- In₂BAlSbAs₃ (Cm): PBEsol average distance from the B site to its 4 nearest neighbors 2.271 Å
- B₆AsSb₅ (Cm): PBEsol average distance from the B site to its 4 nearest neighbors 2.236 Å
- In₅BN₆ (Cm): PBE average distance from the B site to its 4 nearest neighbors 1.656 Å
- B3Al2NP4 (Cm): PBEsol average distance from the B site to its 4 nearest neighbors 2.161 Å
- BAl₃N₄ (Pm): PBE average distance from the B site to its 4 nearest neighbors 1.686 Å
- B₃Al₅N₈ (Pm): PBEsol average distance from the B site to its 4 nearest neighbors 1.665 Å
- In2Ga3B3N8 (Pm): r2SCAN average distance from the B site to its 4 nearest neighbors 1.700 Å
- In₂BAsSb₂ (Pm): PBE average distance from the B site to its 4 nearest neighbors 2.374 Å
- B₃Al₃As₃Bi₂Sb (Cm): PBE average distance from the B site to its 4 nearest neighbors 2.334 Å
- In4Ga3BN8 (Pm): PBE average distance from the B site to its 4 nearest neighbors 1.752 Å